First-principles data

Within BLYP, layered perovskite strontium pyroniobate in No. 36 (remark: of the electrons alone, at long wavelengths) is found to have a n of 2.12 and a refractive index anisotropy (Δn) of 0.159. In experiments on Sr2Nb2O7 (Cmc21), the refractive index is 2.06 (at 589 nm, least principal value).

body-centered tetragonal niobium dioxide in No. 88 was studied in r2SCAN+D3 (remark: of the electrons alone, at long wavelengths), where its n equals 3.14 and its refractive index anisotropy (Δn) equals 0.0443.